compound, case, method, remark, result
an O vacancy with added F near the interface of monoclinic HfO2(001) on amorphous SiO2, 2.0 Å into the amorphous SiO2 from interface 1, HISS, one site in one model; a nearby site is lower; a lower state of another sort isn't counted; not checked against measurements, binding energy (positive if bound) relative to a free F atom (Fermi level at the CBM of monoclinic HfO2) 7.28 eV
"gallium dangling bond back-bonded to three As atoms with an F atom added, near the interface of HfO2 on GaAs(110)", "0.9 Å into GaAs from interface 2, the lower-side (110) GaAs–HfO2 interface", HISS, "one site in one model; the site was built around H, so may be tight; a lower structure may be missing; the passivant also bonds to other atoms; not checked against measurements", "fluorine binding energy (positive when bound, relative to the free atom) for a charge-conserving reaction at q = 0 5.52 eV; E_bind(F) (relative to the isolated atom, εF at the VBM of GaAs, positive if exothermic) 4.20 eV; F binding energy Eb (free-atom reference, positive if bound, EF at GaAs midgap) 5.01 eV; BE w.r.t. free F atom (positive = bound, EF at GaAs CB edge) 5.31 eV"